NiCo3Ti2 in R-3m, no. 166, manganese dopant on a titanium site, substituted fraction x = 1/8 by HSE -> spin polarisation near the Fermi level -24.20 %, net spin moment of the cell 14.75 μB, largest spin moment on one atom 4.146 μB
Fe6MgP4 in P-6m2, no. 187, oxygen dopant on a phosphorus site (6-fold site), substituted fraction x = 1/12 by MS2 (remark: doubtful: the result may owe much to the strain of another method's geometry) -> spin polarisation near the Fermi level -18.90 %
VTi2Hf2Se10, arsenic dopant on a selenium site (next to 1 Hf and 2 Ti) in a sheet, 5% As-doped by HSE (remark: doubtful: the cells may differ in a second way, such as a distortion that only some of them made, so their differences needn't come from the stated change) -> spin polarisation near the Fermi level -2.46 %, net spin moment of the cell 2.493 μB, largest spin moment on one atom 1.776 μB
(10-11) Ga2Fe3 surface in R-3m, no. 166, 4.2 Å slab by r²SCAN (remark: doubtful) -> spin polarisation near the Fermi level -44.33 %
(10-10) SnCdEu surface in P6_3mc, no. 186, 12.7 Å slab by HISS -> spin polarisation near the Fermi level 25.23 %, largest spin moment on one atom 7.101 μB
Bi5Cu2O12 in C2/m, no. 12 by r²SCAN -> spin polarisation near the Fermi level -27.26 %, largest spin moment on one atom 0.995 μB
W3TaSe7Te in P3m1, no. 156, molybdenum dopant on a tungsten site (site 1 of 3), 8.33% Mo-doped by r²SCAN -> spin polarisation near the Fermi level -3.27 %, net spin moment of the cell 3.333 μB, largest spin moment on one atom 0.403 μB
(001) Co3FeGe surface in Cmcm, no. 63, 4.0 Å slab by GGA-PBEsol (remark: doubtful) -> spin polarisation near the Fermi level -48.95 %
Fe2AgAl3 in P4/mmm, (110) surface, 8.1 Å film by GGA-PBEsol (remark: doubtful) -> spin polarisation near the Fermi level -52.19 %
Fe in I4/mmm, no. 139, lead substitutional, substituted fraction x = 1/36 by GGA-PBEsol (remark: doubtful) -> spin polarisation near the Fermi level -1.36 %
AlCoIrTi in F-43m, no. 216, copper dopant on an iridium site, substituted fraction x = 1/8 by r²SCAN+rVV10 (remark: doubtful: the average over energy may be far from the value at the Fermi level itself, and can even change the other way) -> spin polarisation near the Fermi level 60.45 %
Al4Co5Mn in P4/mmm, no. 123, neutral carbon interstitial defect, 40 atoms/cell by GGA-PBEsol (remark: doubtful) -> spin polarisation near the Fermi level 17.97 %
Ti2V2C3 in C2/m, (001) surface, 14.8 Å film by r²SCAN -> spin polarisation near the Fermi level 10.56 %, largest spin moment on one atom 0.987 μB
Bi2CuY6 in P31m, no. 157, neutral copper antisite on the yttrium site (14-fold site), 27 atoms/cell by r²SCAN -> spin polarisation near the Fermi level 2.50 %, largest spin moment on one atom 0.580 μB
Co3Si in P6_3/mmc, no. 194, silver dopant on a silicon site, substituted fraction x = 1/6 by r²SCAN -> spin polarisation near the Fermi level -63.53 %, net spin moment of the cell 26.36 μB, largest spin moment on one atom 1.754 μB
Ag8Cr in I4/mmm, no. 139, neutral silver vacancy defect (next to 11 Ag and 1 Cr), 27 atoms/cell by mBEEF (remark: doubtful) -> spin polarisation near the Fermi level -10.16 %
CuZrSiP in P4/nmm, no. 129, iron dopant on a copper site, substituted fraction x = 1/8 by r²SCAN -> spin polarisation near the Fermi level -24.24 %, net spin moment of the cell 2.502 μB, largest spin moment on one atom 2.380 μB
V7Ba8O22 in R-3m, no. 166, titanium dopant on a vanadium site (site 4 of 4), substituted fraction x = 1/7 by r²SCAN -> spin polarisation near the Fermi level 96.82 %, net spin moment of the cell 6 μB, largest spin moment on one atom 1.781 μB
hexagonal InNi3, niobium dopant on an indium site, substituted fraction x = 1/6 by HSE03 (remark: doubtful: the average over energy may be far from the value at the Fermi level itself, and can even change the other way) -> spin polarisation near the Fermi level -16.85 %
cubic perovskite FeSrO3 in Pm-3m, no. 221, phosphorus dopant on an oxygen site, substituted fraction x = 1/24 by r²SCAN (remark: doubtful) -> spin polarisation near the Fermi level -15.69 %, net spin moment of the cell 34.77 μB
(110) Fe4ZrHf3 surface in P4/mmm, no. 123, 6.6 Å slab by r²SCAN -> spin polarisation near the Fermi level -48.24 %, largest spin moment on one atom 2.400 μB
SnGdO in P4/nmm, no. 129 by GGA-PBEsol -> spin polarisation near the Fermi level -7.02 %, largest spin moment on one atom 6.828 μB
TiMg7H16 in Fm-3m, no. 225, neutral magnesium self-interstitial, 24 atoms/cell by mBEEF (remark: doubtful) -> spin polarisation near the Fermi level -28.35 %
V2MgO4 in I4_1/amd, no. 141, tellurium dopant on a vanadium site, substituted fraction x = 1/8 by r²SCAN -> spin polarisation near the Fermi level 19.82 %, net spin moment of the cell 2.611 μB, largest spin moment on one atom 1.730 μB
(100) AlZnFe2 surface in I-4m2, no. 119, 3.6 Å slab by r²SCAN (remark: doubtful) -> spin polarisation near the Fermi level -36.93 %
(110) HgEu surface in Pm-3m, no. 221, 5.4 Å slab by HISS -> spin polarisation near the Fermi level 6.86 %, largest spin moment on one atom 7.043 μB
Au4TiHf3 in Fmm2, no. 42 by GGA-PBEsol -> spin polarisation near the Fermi level 12.79 %, highest zone-centre vibration of the computed cell 208.9 cm⁻¹
VCsS2 in C2/c, no. 15 by GGA-PBEsol (remark: doubtful) -> spin polarisation near the Fermi level -54.53 %
Pd5V3 in Cmmm, no. 65, neutral palladium antisite on the vanadium site (next to 8 Pd and 4 V), 32 atoms/cell by r²SCAN -> spin polarisation near the Fermi level 39.52 %, largest spin moment on one atom 1.746 μB
cubic perovskite NbBaO3 in Pm-3m, no. 221, gadolinium dopant on a barium site, substituted fraction x = 1/8 by GGA-PBEsol (remark: doubtful) -> spin polarisation near the Fermi level -30.95 %, net spin moment of the cell 6.099 μB
Ni2Pd4Fe8CuMn in I4/mmm, no. 139 by GGA-PBEsol -> spin polarisation near the Fermi level -20.03 %, energy of mixing from MnFe4Pd2Ni and CuFe4Pd2Ni in the P4/mmm structure -8.715 meV/atom
Eu2Zn3In in Cm by GGA-PBEsol -> spin polarisation near the Fermi level 73.15 %, largest spin moment on one atom 6.804 μB, energy of mixing from EuIn2 and EuZn2 in the Imma structure 6.430 meV/atom